DFT results

germanium (100)-(2×1) with a single hydrogen on each dimer atom, after adsorbing 2.3 HF per square nanometre, 1.28 nm² cell by r2SCAN+rVV10 (remark: a rebuilt layer, which a real surface needn't reach; this method missed its lab check on level shifts) -> shift of the vacuum level from the unmodified surface (against the potential deep in the slab) 0.47 eV